DFT results

Task: estimate the PBEsol + transition-state theory with r2SCAN vibrations result for a Hf interstitial in HfSi in Pnma, #62 (remark: the same calculation in r2SCAN missed its lab check on diffusion in compounds; its lowest form is Hf on Si's site plus Si interstitial; a lower path may exist).
Answer: log₁₀ of the defect's own diffusivity parallel to c (cm²/s, not multiplied by defect concentration) at 300 °C -16.7

Task: estimate the r2SCAN+rVV10//rev-vdW-DF2 result for the step in which adsorbed MoF6 and adsorbed B react to give adsorbed MoF5 and adsorbed BF on Mo(110) (remark: this method puts whole depositions too far uphill; an adsorbed state has a lower form, perhaps behind a barrier).
Answer: ΔE_r (each adsorbed species calculated separately) -2.12 eV

Q: What does transition-state theory on HSE06-D3(BJ)//r2SCAN+rVV10 give for the reaction GeCl4(g) → GeCl3* + Cl* (dissociative adsorption) at two top atoms that surface each other across a trough (bare Si and bare Si) on H-terminated Si(110) except at the reaction site (surface supercell of 1.25 nm²) (remark: r2SCAN+rVV10 missed its lab check on barriers)?
A: The log₁₀ of the first-order rate constant for reaction from the adsorbed state, in s⁻¹, at 1000 °C is 12.5.

Task: estimate the r2SCAN+rVV10 result for the band of the Al-N stretch of NH2 bonded to Al (mixed with the motion of the slab's own bonds; one mode per cell) on AlN(10-10) surface with each top-layer Al capped by one NH2 and each top-layer N by one H (simulation cell of 0.9 nm²) (remark: not checked against measurements).
Answer: absolute IR intensity A per cell (E-field perpendicular to the surface) 140 km/mol

Task: estimate the ωB97M-V//ωB97X-D3(BJ) result for gaseous Hf(OtBu)3 (name: tris(tert-butoxo)hafnium).
Answer: E(cation, optimized) − E(cation, neutral geometry) -0.32 eV and negative-ion energy change on relaxing from the neutral's geometry -0.03 eV

Q: What does DFT-r2SCAN give for a Ga atom (neighbours O at 1.82, 1.83 and 1.86 Å; nearest metal Zn at 3.18 Å; 1.84 Å from the defect) at an O vacancy (charge +1; the missing O was bonded to 2 Ga and 1 Zn; nearest metals Ga at 1.8 Å, Ga at 2.0 Å, Zn at 2.5 Å, Zn at 3.1 Å and In at 3.3 Å) in InGaZnO4 quenched into the amorphous state at 270 K ps⁻¹ (remark: a learned potential made the glass; this form is never the stable one in HSE06)?
A: The s-orbital spin population in the atom's PAW sphere is 0.043 electrons, the l = 1 projected spin population in the atom's PAW augmentation sphere is 0.061 electrons and the spin-up minus spin-down d occupation in the atom's PAW sphere is 0.007 electrons.

Q: What does DFT-r2SCAN give for a Ru vacancy in a stack of amorphous Al2O3 between Ru(0001) electrodes (interface 1, first electrode layer from the oxide, 1 oxygen and 9 ruthenium neighbours, N = 10.5×10¹³ cm⁻²) (remark: one site in one model)?
A: The shortest cross-vacancy Ru-Ru distance is 2.58 Å.

Q: What does LC-ωPBE give for an As(Ga)3 dangling-bond defect near the GaAs(110)/HfO2 interface (1.2 Å into the GaAs from interface 2, the lower (110) face of GaAs against HfO2, total charge 0, reaction: As• + H2 → As-H + H) (remark: one path at one site in one model; the dangling bond's spin starts on another atom; the released atom ends up bonded, not free; not checked against measurements)?
A: The E_IS relative to neutral DB + H2(g) is 0.36 eV, the energy of the transition state with respect to the neutral dangling bond plus free H2 is 1.46 eV, the energy change from the isolated neutral dangling bond and gaseous H2 to the final state is 0.11 eV and the reaction energy from isolated reactants to isolated products is 1.37 eV.

Task: estimate the DFT-r2SCAN result for an O atom (bonded to 4 In at 2.14 to 2.21 Å) in amorphous In-Ga mixed oxide with a molar In-to-Ga ratio of 3:1 (pristine structure from quench run 2) (remark: such values missed their lab check; a learned potential made the glass; the sign means little, as η is near 1).
Answer: C_Q(¹⁷O) 2.14 MHz and EFG tensor asymmetry 0.97

Q: What does rev-vdW-DF2//r2SCAN+rVV10 give for the reaction O-H* + Ru(EtCp)2 → O-Ru(EtCp)* + EtCpH (Ru(EtCp)2 = bis(ethylcyclopentadienyl)ruthenium) at a full inhibitor layer of butanethiol (bound by BuSH + OH* → C4H9S* + H2O; 2.7 per nm²), less one molecule per cell, on a-TiO2 with a surface OH coverage of 4.1 per nm² (supercell area of 1.46 nm²) (remark: not checked against measurements; one patch of a glass that a learned potential made)?
A: The energy of the transition state with respect to the separated reactants is 1.26 eV, the activation barrier from the adsorbed state is 2.00 eV, the TS energy on the inhibited surface relative to that on the uninhibited surface, each at its best site is 0.81 eV, the energy of the adsorbed products relative to the separated reactants is -0.28 eV and the reaction energy from the separated reactants to the separated products is 1.25 eV.

Q: What does RPBE//rev-vdW-DF2 give for the reaction CH3NH* → CH3N* + H* on Si-terminated IrSi(011) (axes b < a < c)?
A: The forward activation barrier from the adsorbed reactant is 1.72 eV.

Q: What does r2SCAN + T-matrix and Boltzmann transport give for C-site Ga in 4H-SiC (4H phase, 1×10²⁰ defects/cm³ on C h sites, +1 charge state, spin moment 2 μ_B each, excluding scattering by free carriers, isotropic average) (remark: this method missed its lab check on dopants that give free carriers; the defect's scattering is probably a little low; leaves out scattering by the defect's spin or reorientation)?
A: The reduction in lattice thermal conductivity at 300 K is 68 % and the thermal resistivity increment ΔW (300 K) is 5.0 m K/kW.

Task: estimate the r2SCAN+rVV10 result for one H2O molecule in glassy Sc2O3 (at rest in the lowest-energy site of one cell, centered 1.94 Å from the nearest atom of the pristine glass, shortest contact H–O 1.34 Å) (remark: a learned potential made the glass; for the intact gas, which may also react with the glass).
Answer: highest harmonic vibrational wavenumber of the guest in the rigid glass 3500 cm^-1, 2nd highest harmonic frequency of the guest (host atoms fixed) 1830 cm^-1, guest harm. vib. freq. (3rd highest, glass fixed) 1390 cm^-1, ω_harm of the guest (4th highest mode, fixed host) 1330 cm^-1, ω_harm of the guest (5th highest mode, fixed host) 910 cm^-1 and ω_harm of the guest (6th highest mode, fixed host) 740 cm^-1

Task: estimate the r2SCAN+rVV10 result for HfI4 adsorbed on OH-terminated amorphous SiO2 (4.1 OH nm⁻²) (coverage 0.69 × 10¹⁴ cm⁻², molecular state) (remark: one small patch, and a learned potential made the glass; the surface is metastable, as it has a lower form).
Answer: shortest Hf(adsorbate)-O(surface) bond length 2.27 Å, shortest O-H···I hydrogen bond length, from surface H to acceptor I 2.65 Å and largest change in Hf–I bond distance upon adsorption 0.154 Å

Task: estimate the r2SCAN+rVV10 result for a C atom (bonded to 3 H and Si; one of 6 alike) of intact adsorbed SiMe3(NHSiMe3) on bare RuAl(110) (coverage 1.00 per nm²) (remark: at best metastable, as a reacted form is lower).
Answer: d(C–H) 1.09 Å, d(C–Si) 1.87 Å and height above the topmost non-hydrogen atom of the adsorbate-free surface 5.8 Å

Task: estimate the optB88-vdW//rev-vdW-DF2 result for the reaction ZrI4* + SiCl3* → ZrI3* + SiCl3I* on Si-terminated ZrSi2(021) (axes c < a < b) (remark: the same calculation in rev-vdW-DF2 missed its lab check; close to its periodic image, so may depend on the cell's size; the top lies below the separated reactants or products).
Answer: activation barrier with respect to the separately adsorbed reactants 0.66 eV

Q: What does PBEsol ΔSCF on r2SCAN+rVV10 geometries give for an F atom (bonded to Mo; F-Mo 1.84 Å) of intact adsorbed MoF6 on clean m-HfO2(-111) (areal coverage of 0.76 per square nanometer) (remark: its lab check passed, but had no case like this; at best metastable, as a reacted form is lower; less sure, as electrons probably drifted into a level that the hole pulls down)?
A: The F 1s binding energy (referenced to the vacuum level of the adsorbate-free surface, calibrated to one measured line) is 690.33 eV.

Task: estimate the r2SCAN + harmonic transition-state theory result for diffusion of interstitial Ar in NiAl in Pm-3m, #221 (in a 1 bar argon atmosphere, treated as a dilute solid solution with no compound phases) (remark: not checked against measurements; the small cell strains the interstitial, raising its energy; the small cell strains the saddle, raising its energy).
Answer: log10 permeability in atoms/(m·s) at 100 °C -146.6, log10 permeability in atoms/(m·s) at 400 °C -74.3 and log10 permeability in atoms/(m·s) at 800 °C -40.8

Q: What does DD-PBE0 on HSE06 geometries give for a pair made of N-site C and O at an interstitial site in β-Si3N4 (charge +2, spin 1/2, on the N site with 3 Si at a mean 1.73 Å, about C1 symmetry, nucleus: Si with 4 N at 1.70 to 1.92 Å, 2.75 Å from the atom with the most spin) (remark: the isotropic part lacks core polarization)?
A: The ²⁹Si Fermi contact term is -59.3 MHz and the ²⁹Si anisotropic hyperfine parameter b (with A∥ = a + 2b) is -3.55 MHz.

Q: What does r2SCAN-D4//rev-vdW-DF2 give for solid Al2(C6H12NO)2(Me)4 (C6H12NO has SMILES CC([O-])=NC(C)(C)C) (molecular crystal, space group C2) (remark: the same calculation in rev-vdW-DF2 missed its lab check on differences between like compounds; melting and decomposition are ignored; this method overstates metal-organics' vapor pressures, on average over tenfold)?
A: The log10(p_vap/Pa) at 25 °C is 0.4, the log10(p_vap/Pa) at 75 °C is 2.8, the log10(p_vap/Pa) at 125 °C is 4.5 and the sublimation temperature at 1 Torr vapor pressure is 333 K.

Q: What does DFT-r2SCAN give for an H atom (neighbours Zn at 1.65 Å (which has 3 O), Zn at 1.65 Å (3 O); nearest O at 2.65 and 3.00 Å) at an O vacancy holding one H (charge -1; as H on metal; the missing O was bonded to 1 Ga and 2 Zn; nearest metals Zn at 2.0 Å, Zn at 2.0 Å, Ga at 2.1 Å, In at 2.6 Å and Ga at 3.3 Å) in amorphous In-Ga-Zn oxide (In:Ga:Zn = 5:1:3) (remark: such values missed their lab check, which had only other elements; a learned potential made the glass; metals trap two of the electrons, and in HSE06 such forms are almost never as stable as charge +1)?
A: The electric quadrupole coupling constant C_Q of the ²H nucleus is 0.086 MHz and the EFG tensor asymmetry is 0.13.

Task: estimate the r2SCAN ΔSCF result for a Ga atom (neighbours O at 1.83, 1.83, 1.87 and 1.88 Å; nearest metal Ga at 2.91 Å; 2.17 Å from the defect) at an O vacancy (charge +2; the missing O was bonded to 4 Ga; nearest metals Ga at 2.1 Å, Ga at 2.2 Å, Ga at 2.3 Å, Ga at 2.4 Å and Ga at 3.3 Å) in non-crystalline Ga2O3 (remark: not checked against measurements; a learned potential made the glass; without the cell's charged background, about 0.2 eV higher per unit of positive charge).
Answer: Ga 2p core-level binding energy shift relative to the Ga average in the defect-free film 0.44 eV

Q: What does ωB97M-V/C-PCM//B3LYP-D4 give for the Si(NH2)F2-NHSiH3 + H3O⁺ acid hydrolysis reaction in water (Si–N cleavage, silicon nitride cluster model) (explicit solvation by 3 further H2O, 1 mol dm⁻³ etchant, associative mechanism as an alternative to the lowest route found) (remark: this method missed its lab check; ωB97M-V's Si-N barriers are far below those from measured etch rates)?
A: The maximum Gibbs energy rise from the reactants or any minimum to a later transition state at 25 °C is 53.7 kJ/mol.

Q: What does harmonic transition-state theory on RPBE//rev-vdW-DF2 give for decomposition of surface-bound cyclo[C(C(C)(CH))CCC(CH3)(O)CHCH] to adsorbed cyclo[C(C(C)2)CCC(CH3)(O)CHCH] and adsorbed H over Ru(10-11)?
A: The log10 of the forward rate constant in s⁻¹ at 200 °C is 4.1, the log10 of the forward rate constant in s⁻¹ at 300 °C is 5.8, the log10 of the forward rate constant in s⁻¹ at 400 °C is 6.9 and the log10 k_b (s⁻¹ per site, unit coverages) at 300 °C is 7.0.

Task: estimate the PBEsol on HSE06 geometries result for a Si dangling bond (backed by three Si, a centre of the Pb family) (charge +1; 1.3 Å into the Si from the interface; nearest its centre are Si at 0.0 Å, Si at 2.3 Å and Si at 2.3 Å) in a stack of SiO2/Si(111) (remark: atoms' shifts narrowly missed their lab check; one small model of the interface).
Answer: defect-induced initial-state Si 2p CLS of a single atom at 0.0 Å from the centre of the defect 1.33 eV, defect-induced Si 2p XPS binding energy shift in the initial-state approximation, averaged over 3 atoms located 2.3 Å from the center of the defect 0.58 eV, defect-induced initial-state Si 2p CLS of a single atom at 3.4 Å from the centre of the defect 0.49 eV, defect-induced initial-state Si 2p CLS of a single atom at 3.5 Å from the centre of the defect 0.47 eV, defect-induced initial-state Si 2p CLS of a single atom at 3.6 Å from the centre of the defect 0.46 eV and defect-induced Si 2p XPS binding energy shift in the initial-state approximation, averaged over 3 atoms located 3.8 Å from the center of the defect 0.38 eV

Task: estimate the rev-vdW-DF2 on r2SCAN+rVV10 geometries result for one triplet O2 molecule in amorphous Al2SiO5 (at one cell's bottleneck, in a ring of 2 Al, 3 Si and 5 O atoms, centred 1.64 Å from the nearest atom of the undisturbed glass, closest contact O to Al 2.01 Å) (remark: not checked against measurements; a learned potential made the glass; the search can miss sites where the gas takes an electron or reacts).
Answer: percolation barrier for permeation through the glass, measured from the free gas 2.57 eV and activation energy for diffusion, from the most stable site to the top of the easiest path through the glass 2.04 eV

Task: estimate the r2SCAN+rVV10 result for one Bi atom on free-standing monolayer 1T-HfSe2 with one Se vacancy in the upper face (where it lands from below) (remark: the spin state depends on the k-mesh).
Answer: Hirshfeld spin population of Bi, N↑ − N↓ 0.84 μB and total spin magnetic moment 1 μB

Task: estimate the r2SCAN on r2SCAN+rVV10 geometries result for one Cl2 molecule in low-k organosilicate glass (SiCOH) with a 2:3 CH3:Si ratio (Si27C18O45H54 supercell) (bottleneck geometry for a single cell: centre to nearest atom of the empty glass 1.74 Å, shortest guest–glass separation Cl···H 2.47 Å) (remark: not checked against measurements; the glass is a bond-switching model; for the intact gas, which may also react with the glass; what the saddle joins is unconfirmed; a lower path may be missing; the top is approximate, as no saddle converged).
Answer: percolation barrier for permeation through the glass, measured from the free gas 0.71 eV and activation energy for diffusion, from the most stable site to the top of the easiest path through the glass 0.85 eV

Task: estimate the PBEsol ΔSCF on r2SCAN+rVV10 geometries result for an N atom (bonded to 2 C and Si, and to Al of the surface) of intact adsorbed SiH(NMe2)3 on amorphous Al2O3 surface at a coverage of 7.2 OH per nm² (areal coverage of 0.90 per square nanometer) (remark: its lab check passed, but had no case like this; one small patch, and a learned potential made the glass; the surface is metastable, as it has a lower form).
Answer: N 1s binding energy (referenced to the vacuum level of the adsorbate-free surface, calibrated to one measured line) 405.04 eV

Q: What does HSE06 on r2SCAN+rVV10 geometries give for TiO2 in the rutile structure with Ga on 1 of the Ti sites and Cl on 1 of the O sites in 8 formula units (lowest in energy of the arrangements tried, relaxed to σ_ij = 0, Cm space group) (remark: not checked against measurements)?
A: The computed bandgap is 3.7 eV.

Q: What does ωB97M-V//ωB97X-D3(BJ) give for the gas-phase dissociation ZnCl2(C2H4)⁻ → ZnCl(C2H4)⁻ (as loosely held pieces) + Cl (remark: not checked against measurements)?
A: The reaction energy for dissociation at 0 K is 3.68 eV.

Q: What does PW6B95-D3(BJ)//ωB97X-D3(BJ) give for the ligand-exchange pathway from IrF6 + Al(CH3)2Cl to IrClF5 + Al(CH3)2F in the gas phase (remark: not checked against measurements; the saddle lies below the separated products; strong spin-orbit coupling is left out)?
A: The H(TS) − H(separated reactants) at 298 K on the quartet path is -85.8 kJ/mol.